Formula  Space group  System  Theory  Calculated band gap [eV]  measured
C4H6N2S2Ge  Pmmn  on the lattice of C4H6N2S2Sn  HSE06+D3  4.57  -
TiS2 (titanium(IV) sulfide)  C2/m  -  DFT-HSE06  1.08  TiS2 (1T, P-3m1): band gap = 0.17 eV
Cs2LiGaF6  Fm-3m  -  DFT-r2SCAN  7.07  -
AgTeS2  Pmn21  at 1 GPa  DFT-HSE06  0.00  -
MgAgScSe3  Cm  lattice fixed to that of MgAgGaSe3  r2SCAN0  3.45  -
B2 TaRu  -  under an applied pressure of 4.5 GPa  PBEsol+DMFT  0.00  -
ordered Si0.5Sn0.5  P6_3mc  (0001)-plane biaxial strain: +3%  B3PW91  0.69  -
Ta2Ir2Zn  P4/mbm  -  AM05  0.00  -
Fe5Sn  Cmmm  on the lattice of Fe5Ge  WC  0.00  -
SnCd3Se4  Fmmm  -  DFT-HSE06  0.00  -
2H-YCuO2  -  (10-10)-plane biaxial strain: -2.4%  evGW0@r2SCAN  3.73  unstrained YCuO2 (phase not stated): optical gap = 3.5 eV
InCuFe2Te4  I-42m  -  DFT-PBEsol  0.00  -
SrCu3InO4  Ama2  -  DFT-r2SCAN  0.00  -
In5N4P  R3m  -  MS1  0.00  -
C4H20B4Cl2N2O6  P-1  -  optB86b-vdW  3.86  -
orthorhombic chromium monoboride  -  +3% shear, axes [001] and [100]  DFT-HSE06  0.00  unstrained CrB (orthorhombic, Bf type, Cmcm): band gap = 0 eV (metallic, no gap)
TiSiC2  P6_3mc  -  B3LYP  2.10  -
TaRhAl5  P4/mmm  -  DFT-HSE06  0.00  -
CsCrSO6  P312  lattice fixed to that of CsMoSO6  GW (G0W0@r2SCAN)  1.61  -
AuZn2Ag  P4/mmm  -  SCAN  0.00  -
ScRuIn5  P4/mmm  -  DFT-HSE06  0.00  -
WMo2ReS8  -  sheet, +1% uniaxial strain along a shortest lattice vector  DFT (LDA)  0.00  -
HfO2 (hafnia)  Pmn2_1  -  DFT-PBEsol  3.72  HfO2 (phase not stated): band gap = 5.8 eV (approximate)
Pb2La2ZnW2O12  R-3  -  DFT-PBEsol  2.72  -